Task: estimate the r²SCAN ΔSCF on r²SCAN+rVV10 geometries result for a Cl atom (bonded to B; one of 2 alike) of intact adsorbed BCl3 on adsorbate-free Ge(100) with buckled Ge-Ge dimers in a p(2×2) arrangement (coverage 0.78 per nm²) (remark: not checked against measurements; partly dissociated, with a bond stretched by over 18%; at best metastable, as a reacted form is lower).
Answer: Cl 2p3/2 core-electron binding energy shift (ΔCEBE) relative to Cl bound to B in an isolated BCl3 molecule -2.99 eV, initial-state contribution to the chlorine 2p3/2 chemical shift from chlorine bonded to boron in BCl3 vapour -1.10 eV and core-hole screening part of the Cl 2p3/2 CLS relative to Cl bonded to B in an isolated BCl3 molecule -1.89 eV

Task: estimate the r²SCAN ΔSCF on r²SCAN+rVV10 geometries result for a Cl atom (bonded to 3 Ir of the surface) of the adsorbed product of the step TiCl4 → TiCl3* + Cl* on bare Ir(111) slab (coverage 0.98 per nm²) (remark: not checked against measurements; the product may have lower forms).
Answer: Cl 2p3/2 binding energy shift relative to Cl bonded to Ti in gas-phase TiCl4 (work function of the adsorbate-free surface added) -1.73 eV, Cl 2p3/2 BE shift, initial-state part (adsorbate-free surface WF added, reference: Cl bonded to Ti in gas-phase TiCl4) 1.38 eV and electronic relaxation part of the work-function-corrected chlorine 2p3/2 XPS shift vs. Cl attached to Ti in TiCl4 vapour (Φ of the adsorbate-free surface added) -3.11 eV

Q: What does RPBE ΔSCF on r²SCAN+rVV10 geometries give for a Cl atom (bonded to 3 Pt of the surface; one of 2 alike) of the adsorbed product of the step TiCl3* → TiCl2* + Cl* (earlier: TiCl4 dissociates at its bond to Cl) on bare Pt(111) (coverage 0.94 per nm²) (remark: not checked against measurements; the program warned about the relaxation's electronic state; the product may have lower forms)?
A: The Cl 2p3/2 binding energy shift relative to Cl bonded to Ti in gas-phase TiCl4 (work function of the adsorbate-free surface added) is -1.98 eV.

Q: What does r²SCAN ΔSCF on r²SCAN+rVV10 geometries give for a Cl atom (bonded to Si; one of 4 alike) of intact adsorbed Si2Cl6 on pristine AlN (10-10) facet (coverage 1.08 per nm²) (remark: not checked against measurements; at best metastable, as a reacted form is lower)?
A: The Cl 2p3/2 core-electron binding energy shift (ΔCEBE) relative to Cl bound to Si in an isolated Si2Cl6 molecule is -0.53 eV, the initial-state contribution to the chlorine 2p3/2 chemical shift from chlorine bonded to silicon in Si2Cl6 vapour is 0.62 eV and the core-hole screening part of the Cl 2p3/2 CLS relative to Cl bonded to Si in an isolated Si2Cl6 molecule is -1.15 eV.

Q: What does r²SCAN ΔSCF on r²SCAN+rVV10 geometries give for a Cl atom (bonded to Ta, and to Si of the surface) of intact adsorbed TaCl5 on clean Si0.5Ge0.5(100)-p(2×2) with buckled dimers (coverage 0.82 per nm²) (remark: not checked against measurements; one random arrangement of the alloy; partly dissociated, with a bond stretched by over 18%)?
A: The core-level Cl 2p3/2 binding-energy shift relative to Cl bonded to Ta in gaseous TaCl5, a mean over 5 such atoms is -1.71 eV, the initial-state contribution to the Cl 2p3/2 core-level shift relative to Cl bonded to Ta in gaseous TaCl5, a mean over 5 such atoms is 0.16 eV and the screening contribution to the Cl 2p3/2 CLS with respect to Cl bonded to Ta in TaCl5(g), averaged over 5 such reference atoms is -1.87 eV.

Task: estimate the r²SCAN ΔSCF on r²SCAN+rVV10 geometries result for a Cl atom (bonded to 3 Ta of the surface) of the adsorbed product of the step SiH2Cl2 → SiH2Cl* + Cl* on bare Ta(110) slab (coverage 0.81 per nm²) (remark: not checked against measurements; the product may have lower forms).
Answer: Cl 2p3/2 binding energy shift relative to Cl bonded to Si in gas-phase SiH2Cl2 (work function of the adsorbate-free surface added) -1.83 eV, Cl 2p3/2 BE shift, initial-state part (adsorbate-free surface WF added, reference: Cl bonded to Si in gas-phase SiH2Cl2) 1.46 eV and electronic relaxation part of the work-function-corrected chlorine 2p3/2 XPS shift vs. Cl attached to Si in SiH2Cl2 vapour (Φ of the adsorbate-free surface added) -3.29 eV

Q: What does PBEsol ΔSCF on r²SCAN+rVV10 geometries give for a Cl atom (in Cl4W; bonded to W, and to Cu of the surface; one of 4 alike) of the adsorbed product of the step WCl5 → WCl4* + Cl* on bare Cu(100) slab (coverage 0.99 per nm²) (remark: not checked against measurements; may be in another magnetic state; the product may have lower forms)?
A: The Cl 2p3/2 binding energy shift relative to Cl bonded to H in gas-phase HCl (work function of the adsorbate-free surface added) is -4.13 eV.

Task: estimate the HSE06 ΔSCF on r²SCAN+rVV10 geometries result for a Cl atom (bonded to Nb; Cl-Nb 2.26 Å) of intact adsorbed NbCl5 on dimerized Si(100) (2×1) with a monolayer of H, one on each dimer atom (coverage 0.85 per nm²) (remark: not checked against measurements; less sure, as electrons probably drifted into a level that the hole pulls down).
Answer: core-level Cl 2p3/2 binding-energy shift relative to Cl bonded to Nb in gaseous NbCl5, a mean over 5 such atoms -1.41 eV

Q: What does RPBE ΔSCF on r²SCAN+rVV10 geometries give for a Cl atom (in Cl3Ta; bonded to Ta) of reacted TaCl5 (split into Cl3Ta (on Mo) and 2 × Cl (on Mo)) on bare Mo(110) slab (coverage 0.89 per nm²) (remark: not checked against measurements; other products may be lower; a charge-transfer final state, so the main line may lie higher)?
A: The ΔEB(Cl 2p3/2) + Φ(adsorbate-free surface), relative to the average over 5 Cl bonded to Ta in gaseous TaCl5 is -2.74 eV.

Task: estimate the PBEsol ΔSCF on r²SCAN+rVV10 geometries result for a Cl atom (bonded to O of the surface) of reacted Cl2 (split into Cl (on Hf) and Cl (on O)) on bare monoclinic HfO2(001) (coverage 0.95 per nm²) (remark: not checked against measurements; the surface is metastable, as it has a lower form; other products may be lower; less sure, as electrons probably drifted into a level that the hole pulls down).
Answer: Cl 2p3/2 BE shift (reference: Cl attached to Cl in Cl2 vapor) -1.50 eV

Q: What does HSE06 ΔSCF on r²SCAN+rVV10 geometries give for a Cl atom (in Cl3Ta; bonded to Ta) of the adsorbed product of the step O-H* + O-TaCl4* → (O)2TaCl3* + HCl (earlier: TaCl5 binds at O-H and loses Cl as HCl) on hydroxylated α-Al2O3(0001) (15.3 bridging OH/nm²) (coverage 0.73 per nm²) (remark: not checked against measurements; the product may have lower forms)?
A: The core-level Cl 2p3/2 binding-energy shift relative to Cl bonded to Ta in gaseous TaCl5, a mean over 5 such atoms is -2.72 eV.

Task: estimate the CCSD(T) with a fixed core hole on r²SCAN+rVV10 geometries result for a Cl atom (bonded to Al; one of 3 alike) of gaseous aluminium trichloride (AlCl3) (isolated molecule) (remark: its lab check passed, but lacked some of these elements).
Answer: Cl 2p3/2 core-electron binding energy shift (ΔCEBE) relative to Cl bound to H in an isolated HCl molecule -0.90 eV

Q: What does PBEsol ΔSCF on r²SCAN+rVV10 geometries give for a Cl atom (bonded to Si of the surface) of reacted WOCl4 (split into Cl2OW (on Co and Si), Cl (on Si) and Cl (on Co and Si)) on Si-terminated bare CoSi2(111) surface (outermost trilayer Si-Co-Si) (coverage 0.91 per nm²) (remark: not checked against measurements; other products may be lower)?
A: The Cl 2p3/2 binding energy shift relative to Cl bonded to W in gas-phase WOCl4 (work function of the adsorbate-free surface added) is -1.74 eV.

Task: estimate the r²SCAN ΔSCF on r²SCAN+rVV10 geometries result for a Cl atom (bonded to Cl) of intact adsorbed Cl2 on beta-Si3N4 (0001) (clean surface) (coverage 0.67 per nm²) (remark: not checked against measurements; the surface is metastable, as it has a lower form; at best metastable, as a reacted form is lower; less sure, as electrons probably drifted into a level that the hole pulls down).
Answer: Cl 2p3/2 BE shift (reference: Cl attached to Cl in Cl2 vapor) -3.53 eV and ΔBE_final-state(Cl 2p3/2) relative to Cl bonded to Cl in Cl2(g) -2.82 eV

Q: What does r²SCAN ΔSCF on r²SCAN+rVV10 geometries give for a Cl atom (bonded to Cl) of intact adsorbed Cl2 on pristine In0.5Ga0.5As (110) facet (coverage 0.69 per nm²) (remark: not checked against measurements; the alloy is an ordered stand-in; at best metastable, as a reacted form is lower; less sure, as electrons probably drifted into a level that the hole pulls down)?
A: The Cl 2p3/2 BE shift (reference: Cl attached to Cl in Cl2 vapor) is -6.61 eV and the ΔBE_final-state(Cl 2p3/2) relative to Cl bonded to Cl in Cl2(g) is -4.10 eV.

Q: What does PBEsol ΔSCF on r²SCAN+rVV10 geometries give for a Cl atom (bonded to Ga of the surface; accepting an H bond from O) of reacted TaCl5 (split into Cl4Ta (on In and O) and Cl (on Ga)) on InGaZnO4 (amorphous, 6.9 surface OH per nm²) (coverage 0.86 per nm²) (remark: not checked against measurements; one small patch, and a learned potential made the glass; the surface is metastable, as it has a lower form; other products may be lower)?
A: The core-level Cl 2p3/2 binding-energy shift relative to Cl bonded to Ta in gaseous TaCl5, a mean over 5 such atoms is -3.06 eV.